Simulation summary

rock-salt CeSb by the relaxation of a second structure type (r²SCAN) → calculated change of the functional's gap to the zinc-blende form 0.84 eV, change of volume to the zinc-blende form 35.9 %